Q: What does transition-state theory on rev-vdW-DF2//r2SCAN+rVV10 (no better than guessing on published processes) give for the initial uptake of TaCl5 after the inhibitor aniline (100 Pa; a layer with a one-molecule gap in each cell wherever it stays) on bare Cu(111) versus methylated amorphous SiO2 (a model of SiOCH), with 2.8 Si-CH3 and 1.4 OH per nm² (precursor at 10 Pa) (remark: this method missed its lab check on sticking probabilities; first steps on ideal surfaces, not a film's selectivity; one patch of a glass that a learned potential made; the limits are for a further step that takes 1 s or no time; the slab may have a lower form; this approach missed its lab check on selectivity; uptake on SiOCH is rough)?
A: The lower limit of log10 of the uptake rate on Cu(111) over that on SiOCH (250 °C) is -2.8, the lower limit of log10 of the uptake rate on Cu(111) over that on SiOCH (400 °C) is -4.8, the lower limit of log10 of the uptake rate on Cu(111) over that on SiOCH (550 °C) is -6.1, the upper limit of log10 of the uptake rate on Cu(111) over that on SiOCH (250 °C) is 2.3, the upper limit of log10 of the uptake rate on Cu(111) over that on SiOCH (400 °C) is 2.7 and the upper limit of log10 of the uptake rate on Cu(111) over that on SiOCH (550 °C) is 2.8.